Crystal; System; Functional; Remark; Log10 of an upper bound on the reaction probability per collision (100 °C, high-pressure limit); Log10 of an upper bound on the reaction probability per collision (200 °C, high-pressure limit); Log10 of an upper bound on the reaction probability per collision (300 °C, high-pressure limit); Log10 of an upper bound on the reaction probability per collision (400 °C, high-pressure limit)
reaction of TiHCl3 with H2 to form TiH2Cl2 and HCl in the gas phase; -; collision-limit rate theory on ωB97M-V//ωB97X-D3(BJ); "this method missed its lab check on rates; no saddle was found, and the real rate may be far lower"; -23.6; -18.4; -15.0; -12.7
gas-phase protolysis Ru(acac)2(CO)2 + CH3CH(CH3)OH → Ru(CH3CH(CH3)O)(acac)(CO)2 + Hacac; Hacac: acetylacetone (enol), acac: acetylacetonate; collision-limit rate theory on ωB97M-V//ωB97X-D3(BJ); "this method missed its lab check on rates; no saddle was found, and the real rate may be far lower"; -19.6; -15.3; -12.5; -10.5